## Ba3BPO3 (space group P6_3/mmc)
DFT-PBEsol results
G_VRH: 29.91 GPa
E_VRH: 74.64 GPa
elastic stiffness coefficient c11: 116.9 GPa
elastic stiffness coefficient c12: 38.50 GPa
elastic stiffness coefficient c13: 25.72 GPa

## Ge4TeSe3 (space group R3m)
PET-OMAD-S (machine-learned potential) results
G_VRH: 23.29 GPa
E_VRH: 57.98 GPa
elastic stiffness coefficient c11: 84.80 GPa
elastic stiffness coefficient c12: 24.65 GPa
elastic stiffness coefficient c13: 27.81 GPa
elastic stiffness coefficient c33: 37.34 GPa

## SnGe (space group F-43m)
DFT (LDA) results
G_VRH: 32.55 GPa
E_VRH: 81.78 GPa
elastic stiffness coefficient c11: 86.92 GPa
elastic stiffness coefficient c12: 40.49 GPa
elastic stiffness coefficient c44: 40.81 GPa

## La2ScGaO6 (space group Fm-3m)
SevenNet-l3i5 (machine-learned potential) results
G_VRH: 61.73 GPa
E_VRH: 164.6 GPa
elastic stiffness coefficient c11: 282.4 GPa
elastic stiffness coefficient c12: 105.2 GPa
elastic stiffness coefficient c44: 48.29 GPa

## HfVN2 (space group P4/mmm)
MACE-MPA-0 (machine-learned potential) results
G_VRH: 106.0 GPa
E_VRH: 277.0 GPa
elastic stiffness coefficient c11: 406.6 GPa
elastic stiffness coefficient c12: 177.5 GPa
elastic stiffness coefficient c13: 144.4 GPa
elastic stiffness coefficient c33: 406.5 GPa

## Ga7AlSb2As6 (space group R3)
PET-OMAD-S (machine-learned potential) results
G_VRH: 32.40 GPa
E_VRH: 81.58 GPa
elastic stiffness coefficient c11: 100.7 GPa
elastic stiffness coefficient c12: 32.99 GPa
elastic stiffness coefficient c13: 35.93 GPa
elastic stiffness coefficient c33: 95.93 GPa

## WHfMo2S8 (space group P-6m2)
GFN1-xTB (tight binding) results
remark: doubtful: it relaxed to a cell whose proportions differ from the given one's by over 8%
G_VRH: 23.58 GPa
E_VRH: 61.86 GPa
elastic stiffness coefficient c11: 143.6 GPa
elastic stiffness coefficient c12: 51.63 GPa
elastic stiffness coefficient c13: 14.24 GPa

## Mg2ZrSiO6 (space group R3)
DFT-PBE results
G_VRH: 87.34 GPa
E_VRH: 219.3 GPa
elastic stiffness coefficient c11: 325.7 GPa
elastic stiffness coefficient c12: 136.3 GPa
elastic stiffness coefficient c13: 65.65 GPa

## Ge7Si3 (space group R3m)
GFN1-xTB (tight binding) results
G_VRH: 37.22 GPa
E_VRH: 95.51 GPa
elastic stiffness coefficient c11: 128.4 GPa
elastic stiffness coefficient c12: 49.17 GPa
elastic stiffness coefficient c13: 43.15 GPa

## LiGaSSe (space group I2_12_12_1)
SevenNet-0 (machine-learned potential) results
G_VRH: 17.09 GPa
E_VRH: 44.03 GPa
ν_H: 0.288
longitudinal wave speed c_L in a polycrystal: 4.051 km/s
transverse wave speed c_T in a polycrystalline solid: 2.210 km/s
Debye characteristic temperature from elastic data: 260.8 K

## Mn2SeTe (space group P3m1)
PET-OMat-S (machine-learned potential) results
remark: not the ground state
G_VRH: 11.52 GPa
E_VRH: 31.17 GPa
elastic stiffness coefficient c11: 49.96 GPa
elastic stiffness coefficient c12: 28.01 GPa
elastic stiffness coefficient c13: 26.32 GPa
elastic stiffness coefficient c33: 57.54 GPa

## Fe3CoPtNi (space group P4mm)
EAM (force field) results
remark: doubtful: it relaxed to a cell whose proportions differ from the given one's by over 8%
G_VRH: 68.58 GPa
E_VRH: 184.1 GPa
elastic stiffness coefficient c11: 237.0 GPa
elastic stiffness coefficient c12: 183.2 GPa
elastic stiffness coefficient c13: 171.9 GPa
elastic stiffness coefficient c33: 222.4 GPa

## SnSi4C5 (space group I-4m2)
DFT-PBE results
G_VRH: 153.3 GPa
E_VRH: 363.1 GPa
elastic stiffness coefficient c11: 432.8 GPa
elastic stiffness coefficient c12: 25.33 GPa
elastic stiffness coefficient c13: 119.4 GPa

## Co3Cu (space group P-6m2)
EAM (force field) results
G_VRH: 64.03 GPa
E_VRH: 170.0 GPa
elastic stiffness coefficient c11: 251.5 GPa
elastic stiffness coefficient c12: 139.8 GPa
elastic stiffness coefficient c13: 96.52 GPa
elastic stiffness coefficient c33: 308.5 GPa

## LuAl3O6 (space group R3)
MACE-MPA-0 (machine-learned potential) results
G_VRH: 101.2 GPa
E_VRH: 258.2 GPa
elastic stiffness coefficient c11: 368.8 GPa
elastic stiffness coefficient c12: 161.2 GPa
elastic stiffness coefficient c13: 97.52 GPa
elastic stiffness coefficient c33: 303.0 GPa

## TaNbAs2P2 (space group Cm)
SevenNet-0 (machine-learned potential) results
G_VRH: 42.66 GPa
E_VRH: 116.3 GPa

## CsKS (space group F-43m)
DFT-PBEsol results
G_VRH: 5.51 GPa
E_VRH: 14.93 GPa
elastic stiffness coefficient c11: 30.10 GPa
elastic stiffness coefficient c12: 10.72 GPa
elastic stiffness coefficient c44: 3.70 GPa

## Ba2Ag2PSb (space group P-6m2)
SevenNet-0 (machine-learned potential) results
G_VRH: 17.60 GPa
E_VRH: 46.88 GPa
elastic stiffness coefficient c11: 79.96 GPa
elastic stiffness coefficient c12: 47.32 GPa
elastic stiffness coefficient c13: 28.13 GPa
elastic stiffness coefficient c33: 61.60 GPa

## ZrPtS4 (space group P3m1)
PBE+D3(BJ) results
G_VRH: 27.01 GPa
E_VRH: 67.78 GPa
elastic stiffness coefficient c11: 157.7 GPa
elastic stiffness coefficient c12: 41.28 GPa
elastic stiffness coefficient c13: 16.46 GPa

## GeSi2 (space group Imma)
DFT-PBEsol results
G_VRH: 58.24 GPa
E_VRH: 142.3 GPa

## Ba2HfZrO6 (space group P4/mmm)
PET-MAD-S 1.6 (machine-learned potential) results
G_VRH: 103.0 GPa
E_VRH: 253.6 GPa
elastic stiffness coefficient c11: 324.2 GPa
elastic stiffness coefficient c12: 74.30 GPa
elastic stiffness coefficient c13: 74.46 GPa
elastic stiffness coefficient c33: 322.3 GPa

## GeSnS3Se (space group P3m1)
PET-OMAD-S+D3(BJ) (machine-learned potential) results
G_VRH: 25.92 GPa
E_VRH: 65.78 GPa
elastic stiffness coefficient c11: 131.3 GPa
elastic stiffness coefficient c12: 45.21 GPa
elastic stiffness coefficient c13: 24.72 GPa
elastic stiffness coefficient c33: 44.34 GPa

## Ta3C2Si (space group P6_3/mmc)
PET-OMAD-S (machine-learned potential) results
G_VRH: 108.9 GPa
E_VRH: 283.2 GPa
elastic stiffness coefficient c11: 335.1 GPa
elastic stiffness coefficient c12: 144.9 GPa
elastic stiffness coefficient c13: 213.6 GPa
elastic stiffness coefficient c33: 329.2 GPa

## Cu2InGaO4 (space group P-3m1), on the lattice of Cu2InAlO4
MACE-MPA-0 (machine-learned potential) results
G_VRH: 37.16 GPa
E_VRH: 102.8 GPa
elastic stiffness coefficient c11: 184.6 GPa
elastic stiffness coefficient c12: 91.56 GPa
elastic stiffness coefficient c13: 114.3 GPa
elastic stiffness coefficient c33: 404.8 GPa